rock-salt magnesia, Nb_Mg, charge +2, spin 1/2, about D4h symmetry; DD-PBE0 on HSE06 geometries; net spin magnetization summed over all Mg sites: 0.01 electrons; net spin magnetization summed over all Nb sites: 0.77 electrons; net spin magnetization summed over all O sites: 0.22 electrons
SiO₂(101)-supported Pd_6 (α-cristobalite phase, 2.4 –OSiMe3 and 2.4 –OH per nm² of surface), lowest form found, unreacted with the surface; rev-vdW-DF2 (remark: the same calculation in r2SCAN+rVV10 missed its lab check; may include a change of the surface itself; an atom lies within the surface; rests on an intact structure that is metastable against reacting with the surface); energy gain per atom on clustering of isolated adatoms (positive if clustering is favorable): 0.72 eV; energy cost of splitting off one atom as an isolated adatom: 1.06 eV; ΔE of fission into supported clusters of size 4 and 2: 1.76 eV; ΔE of fission into supported clusters of size 3 and 3: 2.38 eV
intermediate in the aqueous cleavage of the Si-H bond of Si(OSiH3)2(SiH3)-H (a cluster model of silicon's native oxide) by HF2⁻, 3 further explicit waters, etchant at 1 mol/L, associative path; at this point: adduct; ωB97M-V/SMD//B3LYP-D4; Si–H(leaving group) Wiberg bond index: 0.85; IAO net charge q(Si) of the central atom: 1.25 e; leaving H atom charge (IAO): -0.21 e; Wiberg bond order of the new Si–F bond: 0.38
HfZrO4 (Pc), Al on Zr's site next to Ta on Hf's site, polar orthorhombic phase, Hf and Zr in alternate (001) planes, charge +1, spin 1/2, about C1 symmetry, nucleus: Zr with 7 O at 2.04 to 2.30 Å, 3.67 Å from the atom with the most spin; HSE06 (remark: not checked against measurements; a lower, rearranged state exists; the sign means little, as η is near 1); quadrupolar coupling constant of ⁹¹Zr: -19.4 MHz; asymmetry parameter of the electric-field-gradient (EFG) tensor: 0.92
individual hafnium adatom on the surface of monolayer 1T-SnS₂; PBEsol (remark: the same calculation in r2SCAN+rVV10 missed its lab check on metal adatoms); ΔE_ads from the free atom (negative = exothermic): -7.252 eV
alpha-aluminium oxide (R3̄c, no. 167), (Ge_Al–Ca_Al) defect complex, charge 0, atom: Ge with 6 O at 1.89 to 1.92 Å, part of the defect; HSE06 ΔSCF on r2SCAN geometries (remark: such values missed their lab check); Ge 2p core-level binding energy shift relative to substitutional Ge on the Al site in charge state +1: -0.64 eV
alpha-germanium, (N_Ge–Ga_Ge) defect complex, at the measured lattice, charge 0, atom: Ga with 1 N at 2.18 Å and 3 Ge at 2.48 to 2.49 Å, part of the defect; HSE06 ΔSCF on r2SCAN geometries (remark: such values missed their lab check, which had only other elements; one k-point can split like atoms by about 0.3 eV); Ga 2p core-level binding energy shift relative to substitutional Ga on the Ge site in charge state -1: 0.84 eV
amorphous In-Ga-O with In:Ga = 3:1, O atom (bonded to 2 In and 2 Ga; to 1 In and 2 Ga without the defect; 3.89 Å from the defect) at interstitial H (charge +1; as a hydroxyl; nearest metals Ga at 2.5 Å, In at 2.5 Å, Ga at 2.7 Å, In at 2.7 Å and Ga at 3.0 Å); HSE06 on r2SCAN geometries (remark: such values missed their lab check; a learned potential made the glass; includes a lasting rearrangement of the glass); C_Q(¹⁷O): -2.01 MHz
missing oxygen atom with 2 added hydrogen atoms near the monolayer-MoS₂/amorphous-Al₂O₃ interface, 1.5 Å into the amorphous Al2O3 from interface 1; r2SCAN+rVV10 (remark: one site in one model; includes a wider rearrangement of the stack; a lower structure may be missing; the passivant doesn't stay bonded at the defect; an unsure charge correction; not checked against measurements); binding energy (positive if bound) relative to 2 free H atoms (Fermi level at the VBM of monolayer MoS2): 7.31 eV; binding energy (positive if bound) relative to 2 free H atoms (Fermi level at mid-gap of monolayer MoS2): 5.58 eV
MgZnSe₂ (P4̄m2, no. 115), Au_Zn, an ordered alloy; DD-RSH-CAM (remark: this method missed its lab check on levels); 300 K emission peak width (FWHM) for capture of a CBM electron by the 0 charge state: 0.32 eV
reaction AlCl* → Al* + Cl* on Al/Rh-terminated RhAl(110) precovered with 4.9 AlCl per nm², 1.01 nm² cell; harmonic transition-state theory on optB88-vdW//rev-vdW-DF2 (remark: the same calculation in rev-vdW-DF2 missed its lab check on clean surfaces' barriers; an adsorbed state may be short-lived; the barrier may be too high, as the path starts above the reactants' lowest state); log10 k_b (s⁻¹ per site, unit coverages) at 300 °C: 8.3
transition state of the gas-phase protolysis Ru(CH3)Cp(CO)2 + HBr → RuCpBr(CO)2 + CH4, singlet path, step 1 of 2; ωB97X-D3(BJ); d(H–C) for the bond formed by the reaction: 1.40 Å; H-C MBO (bond formed on reaction): 0.35
a-InGaZnO₄:O_i, at a site where it rests at charge 0 as a peroxide ion, with O bonded to Ga at 2.04 Å, Zn at 2.16 Å, In at 2.27 Å, and O bonded to Ga at 2.06 Å, Ga at 2.15 Å, In at 2.42 Å, Fermi level at the conduction band minimum, against ½O2; HISS (remark: a learned potential made the glass; not checked against measurements, and a related check on crystals missed; one site in one model; includes a lasting rearrangement of the glass); defect formation energy E^f[X^q] for q = -2: -1.92 eV
amorphous In-Ga-O with In:Ga = 2:1, O atom (bonded to 3 In and 1 Ga; 3.93 Å from the defect) at an O vacancy (charge 0; the missing O was bonded to 2 In and 1 Ga; nearest metals In at 1.7 Å, In at 1.9 Å, Ga at 2.0 Å, In at 3.6 Å and In at 3.8 Å); HSE06 on r2SCAN geometries (remark: such values missed their lab check; a learned potential made the glass); C_Q(¹⁷O): 2.12 MHz
amorphous In-Ga-Zn oxide (In:Ga:Zn = 1:1:4), O atom (bonded to 1 Ga and 2 Zn; 3.03 Å from the defect) at an O vacancy (charge 0; the missing O was bonded to 1 In and 2 Zn; nearest metals Zn at 1.6 Å, Zn at 1.7 Å, In at 1.8 Å, Zn at 2.8 Å and In at 3.0 Å); HSE06 on r2SCAN geometries (remark: such values missed their lab check; a learned potential made the glass); C_Q(¹⁷O): 4.54 MHz
F-decorated regular Si-Si bond near the Si₄O₅N₂/Si(001) interface, 0.1 Å into the amorphous Si4O5N2 from interface 2; r2SCAN (remark: one site in one model; a lower state of another sort isn't counted; the defect moves or rebonds away from this site; includes a wider rearrangement of the stack; its depth differs with its charge; not checked against measurements); energy required to remove F as a free atom with E_F at the bottom of the Si conduction band: 4.26 eV